DFT results

monoclinic Mn$_{3}$Al$_{8}$CdSi [Cm], far pair; r2SCAN meta-GGA; cell length a: 12.94 Å; cell parameter along the b axis: 7.626 Å; lattice parameter c: 7.774 Å; d$_{min}$(Cd–Cd): 4.308 Å
orthorhombic Co$_{5}$Al$_{3}$ [Cmmm]; DFT (PBEsol); cell length a: 5.676 Å; cell parameter along the b axis: 7.901 Å; lattice parameter c: 3.947 Å; density: 7.047 g/cc; average nearest-neighbor distance ⟨d$_{NN}$⟩: 2.415 Å; average nearest-neighbor distance around Co (CN = 8): 2.431 Å
tetragonal Hf$_{4}$FePt [P4/mcc], Ni atom occupying a Fe lattice site (NiFe), 1 in 4; r2SCAN meta-GGA; cell length a: 6.396 Å; lattice parameter c: 5.550 Å; mean distance between the dopant and its 10 nearest neighbours: 2.688 Å; ΔV$_{atom}$/V$_{atom}$: -0.335 %
tetragonal Pt$_{6}$AuGa [P4/mmm]; r2SCAN meta-GGA; cell length a: 3.948 Å; lattice parameter c: 7.889 Å